First-principles data

Q: What does DFT (PBEsol) give for Sn2GeSi3As8 (space group Pm)?
A: The volume is 24.5 Å^3/atom.

Q: What does PET-OMat-S+D3(BJ) (machine-learned potential) give for ordered Sb2S1.5Te1.5 (space group #12)?
A: The volume is 28.3 Å^3/atom.

Task: estimate the DFT (PBEsol) result for the gold cobalt selenide AuCoSe2 (space group #38).
Answer: volume 21.0 Å^3/atom

Q: What does RPBE give for AgCuAu2Sn2 (space group Cmcm) (+2.4% biaxial strain in the (001) plane)?
A: The volume is 21.0 Å^3/atom.